AgAl6 in I4/mmm; TASK; density of states within about 0.2 eV of the Fermi level: 0.288 states/eV per atom
(11-20)-oriented Al2C2Hf3Nb surface in P3m1, film thickness 8.0 Å; GGA-PBEsol; surface energy: 2.57 J/m²
Hf2GeSb in R3m, Pb substituting for Sb, 1 in 13; TM; density of states within about 0.4 eV of the Fermi level: 0.541 states/eV per atom
(100)-oriented Ru5V3 surface in Pbam, film thickness 13.0 Å; DFT-LDA (remark: doubtful: it includes the strain energy of another functional's geometry); surface energy: 3.43 J/m²
Al2In3NP4 in Cm, neutral Al vacancy (V_Al) (next to 1 N), relative to the pure elements, supercell of 30 atoms; r2SCAN meta-GGA; formation energy: 4.04 eV
(110)-oriented chalcopyrite BCuSe2 surface, film thickness 3.7 Å; HSE06 hybrid DFT; ionization energy: 6.38 eV
(100)-oriented SSe2Zn3 surface in I-4m2, film thickness 5.9 Å; HSE06 hybrid DFT; calculated band gap: 3.03 eV
Rh2YZn2 in P4/mbm; DFT-LDA; density of states within about 0.2 eV of the Fermi level: 0.320 states/eV per atom
NSc2TiZn in P4/mmm; PET-OMat-S (machine-learned potential); volume: 15.9 Å³ per atom
GaInSc6 in P4/mmm, Ta dopant on a Sc site (Ta_Sc) (next to 4 In and 8 Sc), 1 of 24 replaced; optB88-vdW (remark: doubtful: it includes the strain energy of another functional's geometry); substitution energy: 0.93 eV
HgPbO3 in R-3; SCAN (remark: doubtful: it includes the strain energy of another functional's geometry); formation energy: -0.71 eV per atom
(110)-oriented orthorhombic dicobalt silicide surface, film thickness 7.3 Å; HSE06 hybrid DFT; magnetic moment: 0.93 μB per atom